First-principles data

delta′-niobium nitride; PET-OMAD-S (machine-learned potential) (remark: without LO-TO splitting); highest-frequency Γ mode without LO–TO splitting: 657 cm-1